Calculated properties

compound	space group	functional	result
tetragonal Ga₄BAs₅	I4̄	PET-MAD-S 1.6 (machine-learned potential)	Voigt–Reuss–Hill shear modulus 52.69 GPa; Young's modulus (Voigt–Reuss–Hill average) 127.9 GPa; second-order elastic constant C11 133.3 GPa; second-order elastic constant C12 38.68 GPa; second-order elastic constant C13 49.76 GPa; second-order elastic constant C33 126.2 GPa
monoclinic ordered Sn₀.₃₇₅Ge₀.₂₅Si₀.₃₇₅	Cm	PET-OMat-S (machine-learned potential)	Voigt–Reuss–Hill shear modulus 36.04 GPa; Young's modulus (Voigt–Reuss–Hill average) 88.22 GPa; highest Gamma-point phonon wavenumber of the calculated cell 362.5 cm^-1; excess enthalpy over a mechanical mixture of Cm Ge₅Si₃ and Cm Sn₅Si₃ 25.86 meV/atom; Poisson's ratio (Voigt–Reuss–Hill average) 0.224; Vickers hardness HV from an empirical formula 5.442 GPa
rhombohedral Li₃CuCl₄	R3m	PET-OMat-S (machine-learned potential)	Voigt–Reuss–Hill shear modulus 9.70 GPa; Young's modulus (Voigt–Reuss–Hill average) 26.25 GPa; second-order elastic constant C11 47.44 GPa; second-order elastic constant C12 24.98 GPa; second-order elastic constant C13 19.24 GPa; second-order elastic constant C33 47.23 GPa
hexagonal LaSiGe	P6/mmm	MACE-MPA-0 (machine-learned potential)	Voigt–Reuss–Hill shear modulus 22.29 GPa; Young's modulus (Voigt–Reuss–Hill average) 60.58 GPa; second-order elastic constant C11 98.56 GPa; second-order elastic constant C12 87.23 GPa; second-order elastic constant C13 39.28 GPa; second-order elastic constant C33 118.6 GPa
cubic Ta₃Ga	Pm3̄n	PET-OMAD-S (machine-learned potential)	Voigt–Reuss–Hill shear modulus 67.19 GPa; Young's modulus (Voigt–Reuss–Hill average) 178.9 GPa; second-order elastic constant C11 323.4 GPa; second-order elastic constant C12 103.4 GPa; second-order elastic constant C44 47.76 GPa; Poisson's ratio (Voigt–Reuss–Hill average) 0.331
cubic Ba₂ZrTiSe₆	Fm3̄m	PBEsol	Voigt–Reuss–Hill shear modulus 29.99 GPa; Young's modulus (Voigt–Reuss–Hill average) 78.18 GPa; second-order elastic constant C11 117.8 GPa; second-order elastic constant C12 40.69 GPa; second-order elastic constant C44 25.33 GPa; Poisson's ratio (Voigt–Reuss–Hill average) 0.304
tetragonal InAl₂Sb₃	I4̄m2	PET-OMAD-S (machine-learned potential)	Voigt–Reuss–Hill shear modulus 24.99 GPa; Young's modulus (Voigt–Reuss–Hill average) 63.67 GPa; second-order elastic constant C11 86.80 GPa; second-order elastic constant C12 19.04 GPa; second-order elastic constant C13 35.60 GPa; second-order elastic constant C33 68.13 GPa
NiAlP	F-43m	PET-OMat-S (machine-learned potential)	Voigt–Reuss–Hill shear modulus 36.55 GPa; Young's modulus (Voigt–Reuss–Hill average) 100.5 GPa; second-order elastic constant C11 163.2 GPa; second-order elastic constant C12 118.4 GPa; second-order elastic constant C44 50.71 GPa; Poisson's ratio (Voigt–Reuss–Hill average) 0.374